Simulation summary

Al1 C2 Hf1 [P4/mmm, tetragonal]
functional: PET-OMat-S (machine-learned potential)
cell volume per atom: 11 A^3/atom

ordered In0.2Al0.8As0.2P0.2Sb0.6 [Cm, monoclinic]
functional: PET-MAD-S 1.6+D3(BJ) (machine-learned potential)
cell volume per atom: 27 A^3/atom

Ga2 Ir1 La5 [Pbam, orthorhombic]
functional: DFT (PBEsol)
cell volume per atom: 28 A^3/atom

half-Heusler LuPdBi
functional: MACE-MPA-0 (machine-learned potential)
cell volume per atom: 24 A^3/atom

Sb2 Sc3 Te1 [C2/m, monoclinic]
functional: DFT (PBEsol)
remark: doubtful: it relaxed to a cell whose proportions differ from the given one's by over 8%
cell volume per atom: 24 A^3/atom

ordered Ba0.75Ca0.25 [P4/mmm, tetragonal]
functional: r2SCAN meta-GGA
cell volume per atom: 60 A^3/atom

In1 Sc1 Y1 Zn1 [P42/mmc, tetragonal]
functional: HISS
cell volume per atom: 23 A^3/atom

NiCu4Al5 [P4/mmm]
functional: DFT (PBEsol)
cell volume per atom: 13 A^3/atom

F6 Ra1 Rh1 [R-3m, rhombohedral]
functional: r2SCAN meta-GGA
cell volume per atom: 15 A^3/atom

Mg6NiO8 [Fm-3m]
functional: DFT (PBEsol)
cell volume per atom: 10 A^3/atom

chalcopyrite CdSiP2
functional: r2SCAN meta-GGA
cell volume per atom: 21 A^3/atom

Ag3 Nb1 [Fm-3m, cubic]
functional: DFT-LDA
cell volume per atom: 16 A^3/atom

Al4 Cu1 Ir3 [P4/mmm, tetragonal]
functional: r2SCAN meta-GGA
cell volume per atom: 13 A^3/atom

Al1 In2 Pd1 Rh2 Zr3 [Amm2, orthorhombic]
functional: r2SCAN meta-GGA
cell volume per atom: 19 A^3/atom

Ge4 S1 Sn2 Te5 [Pm, monoclinic]
functional: DFT (PBEsol)
cell volume per atom: 27 A^3/atom

Ba1 Ga1 In1 O4 [Imma, orthorhombic]
functional: MACE-MPA-0 (machine-learned potential)
cell volume per atom: 15 A^3/atom

HfTiNi2SiGe [Cm]
functional: DFT (PBEsol)
cell volume per atom: 15 A^3/atom

ordered LiAl0.5Ga0.5Se2 [C2, monoclinic]
functional: HSE06 hybrid DFT
cell volume per atom: 23 A^3/atom

Br1 Cu1 O2 [R-3m, rhombohedral]
functional: MACE-MPA-0 (machine-learned potential)
cell volume per atom: 14 A^3/atom

In3 Mg3 Pt2 Rh1 [P-62m, hexagonal]
functional: PET-OMat-S (machine-learned potential)
cell volume per atom: 19 A^3/atom

Al1 O6 Sb2 Sc1 [R3m, rhombohedral]
functional: r2SCAN+rVV10
cell volume per atom: 13 A^3/atom

ordered CaAl1.5Ga0.5B2O7 [R3, rhombohedral]
functional: r2SCAN meta-GGA
cell volume per atom: 13 A^3/atom

Fe2 Ni1 Se4 [C2/m, monoclinic]
functional: PET-OMat-S (machine-learned potential)
cell volume per atom: 17 A^3/atom

Au1 Mg8 Rh2 [C2/m, monoclinic]
functional: r2SCAN meta-GGA
cell volume per atom: 18 A^3/atom